Computed values

LiHgP in F-43m, +2% biaxial strain in the (111) plane; DFT-PBE; volume 20.0 Å³ per atom